At the r2SCAN level, the cesium calcium lutetium fluoride CsCaLuF₆ (F4̄3m, cubic) shows a high-frequency dielectric constant of 2.10.
According to r2SCAN, TaO₂(ClO₂) (Cc, monoclinic) has a high-frequency dielectric constant of 4.07.
At the r2SCAN level, the lithium zirconium sulfide Li₆Zr₄S₁₁ (P1̄, triclinic) shows a high-frequency dielectric constant of 7.42, a frequency of the softest optical mode at the Brillouin-zone center of 74 cm⁻¹, a maximum phonon frequency ω_max at Γ (with NAC) of 435 cm⁻¹ and an average frequency of the IR-active modes of 89 cm⁻¹.
According to r2SCAN, the cesium hafnium fluoride CsHfF₅ (P4/mmm, tetragonal) has a high-frequency dielectric constant of 2.00, a frequency of the softest optical mode at the Brillouin-zone center of 18 cm⁻¹ and a maximum phonon frequency ω_max at Γ (with NAC) of 604 cm⁻¹.
According to r2SCAN, BeHfF6 (C2/c) has a high-frequency dielectric constant of 2.08, a frequency of the softest optical mode at the Brillouin-zone center of 32 cm⁻¹ and a maximum phonon frequency ω_max at Γ (with NAC) of 939 cm⁻¹.
At the r2SCAN level, the magnesium zirconium oxide MgZrO₃ (R3c, rhombohedral) shows a high-frequency dielectric constant of 4.02, a frequency of the softest optical mode at the Brillouin-zone center of 199 cm⁻¹ and a maximum phonon frequency ω_max at Γ (with NAC) of 756 cm⁻¹.
According to PBE, the sodium bismuth fluoride NaBiF₄ (R3̄m, rhombohedral) has a high-frequency dielectric constant of 2.70, a frequency of the softest optical mode at the Brillouin-zone center of 72 cm⁻¹, a maximum phonon frequency ω_max at Γ (with NAC) of 428 cm⁻¹ and a sodium vibration frequency with the remaining atoms frozen of 122 cm⁻¹.
At the r2SCAN level, Hg₂Zn₃(CN)₄Cl₂ (Cm, monoclinic) shows a high-frequency dielectric constant of 2.78.
According to r2SCAN, CaCN2 (R-3m) has a high-frequency dielectric constant of 3.20, a frequency of the softest optical mode at the Brillouin-zone center of 250 cm⁻¹ and a maximum phonon frequency ω_max at Γ (with NAC) of 2222 cm⁻¹.
According to r2SCAN, BeSO₄ (P4̄3n, cubic) has a high-frequency dielectric constant of 2.06.
At the r2SCAN level, K₃OI (Pm3̄m, cubic) shows a high-frequency dielectric constant of 2.97.
At the r2SCAN level, cubic perovskite CsSnCl₃ shows a high-frequency dielectric constant of 4.90, a frequency of the softest optical mode at the Brillouin-zone center of -78 cm⁻¹ and a maximum phonon frequency ω_max at Γ (with NAC) of 215 cm⁻¹.
At the r2SCAN level, Ruddlesden-Popper Ba₂ZrO₄ shows a high-frequency dielectric constant of 4.15, a frequency of the softest optical mode at the Brillouin-zone center of 82 cm⁻¹, a maximum phonon frequency ω_max at Γ (with NAC) of 643 cm⁻¹ and an average frequency of the IR-active modes of 123 cm⁻¹.
According to r2SCAN, LiCuZrS3 (P21/m) has a high-frequency dielectric constant of 7.51.
According to r2SCAN, hexagonal K₂SiF₆ has a high-frequency dielectric constant of 1.91, a frequency of the softest optical mode at the Brillouin-zone center of 60 cm⁻¹, a maximum phonon frequency ω_max at Γ (with NAC) of 802 cm⁻¹ and an average frequency of the IR-active modes of 132 cm⁻¹.
At the r2SCAN level, the lithium tin telluride Li₂Sn₂Te₃ (R3̄m, rhombohedral) shows a high-frequency dielectric constant of 15.27, a frequency of the softest optical mode at the Brillouin-zone center of 16 cm⁻¹ and a maximum phonon frequency ω_max at Γ (with NAC) of 322 cm⁻¹.
According to r2SCAN, tetragonal BiOCl has a high-frequency dielectric constant of 5.58.
According to r2SCAN, PbBrCl (P4/nmm, tetragonal) has a high-frequency dielectric constant of 4.72.
According to r2SCAN, CsPbF3 (R3m) has a high-frequency dielectric constant of 2.84.
At the HSE06 level, TlAsF4 (P21/m) shows a high-frequency dielectric constant of 2.29, a frequency of the softest optical mode at the Brillouin-zone center of 9 cm⁻¹ and a maximum phonon frequency ω_max at Γ (with NAC) of 668 cm⁻¹.
According to r2SCAN, filled skutterudite ThFe₄P₁₂ has a high-frequency dielectric constant of 19.64, a lowest optic-mode frequency ω_opt,min of 95 cm⁻¹, a maximum phonon frequency ω_max at Γ (with NAC) of 446 cm⁻¹, a highest principal index of refraction of 4.43 and an average Fe BEC of -7.33 e.
According to r2SCAN, the potassium sodium silver chloride KNa₂Ag₂Cl₅ (I4/mmm, tetragonal) has a high-frequency dielectric constant of 3.14, a lowest optic-mode frequency ω_opt,min of 26 cm⁻¹, a maximum phonon frequency ω_max at Γ (with NAC) of 269 cm⁻¹ and a frequency of Ag vibrating in phase with its periodic images of 53 cm⁻¹.
According to r2SCAN, Mo₃O₉·H₂O (P1, triclinic) has a high-frequency dielectric constant of 4.99, a frequency of the softest optical mode at the Brillouin-zone center of 51 cm⁻¹, a maximum phonon frequency ω_max at Γ (with NAC) of 3762 cm⁻¹, a largest principal Born effective charge of Mo of 10.61 e and a highest principal index of refraction of 2.37.
According to r2SCAN, KNbB₂O₆ (Pmn2₁, orthorhombic) has a high-frequency dielectric constant of 3.14, a lowest optic-mode frequency ω_opt,min of 12 cm⁻¹, a maximum phonon frequency ω_max at Γ (with NAC) of 1528 cm⁻¹ and a polar coupling factor 1/ε(∞) − 1/ε(0) of 0.224.